Calculated properties

YBF [R-3m] was studied in r2SCAN+rVV10, where its density equals 5.08 g/cm³, its energy above competing phases equals 108 meV/atom, its cohesive energy equals 6.08 eV/atom and its states at Fermi level equals 0.30 per eV per atom. Within r²SCAN, monoclinic BiO(HCO2) [P21/m] (remark: without LO-TO splitting) is found to have a highest zone-center phonon of 3083 cm-1. Within r²SCAN, cubic potassium chromium hydride KCrH3 [Pm-3m] is found to have a density of 2.67 g/cm³, an energy above competing phases of 57 meV/atom, a cohesive energy of 2.43 eV/atom and a states at Fermi level of 0.11 per eV per atom. rhombohedral tantalum carbide Ta4C3 [R3m] was studied in r²SCAN, where its plasma energy in r2SCAN equals 2.01 eV, its resistivity at 300 K of a square wire 8 nm wide in r2SCAN equals 98.2 μΩ cm, its phonon-limited resistivity at 77 K by Ziman's formula in r2SCAN equals 8.02 μΩ cm, its rise of the phonon-limited resistivity with temperature at 300 K in r2SCAN equals 0.43 % per K, its Drude lifetime of the electrons at 300 K equals 19.7 fs and its ratio of the highest to the lowest resistivity by direction in r2SCAN equals 1.46. CsRuIrAs2 [P42/mmc] was studied in r²SCAN, where its volume equals 24.4 Å³/atom. Within r2SCAN+rVV10 with independent particles and r2SCAN+rVV10's gap, 1T-SnSeS is found to have an electronic permittivity by independent particles of 8.83 and a spread of the onset of absorption between polarisations of 0.08 eV. monoclinic yttrium cadmium chloride Y4CdCl12 [C2/m] was studied in HSE, where its calculated band gap equals 1.13 eV. rhombohedral palladium phosphide Pd15P2 [R-3] was studied in r²SCAN, where its density equals 10.83 g/cm³, its energy above competing phases equals 3 meV/atom, its cohesive energy equals 4.29 eV/atom and its states at Fermi level equals 0.35 per eV per atom.